[HISS+SOC] (100)-oriented SrBaSi surface (Pnma), 12.6 Å thin film: computed Eg (direct) = 0.475 eV
[r2SCAN meta-GGA] ZnAuTi4C2 (P-6m2): atomic volume = 14 Å3/atom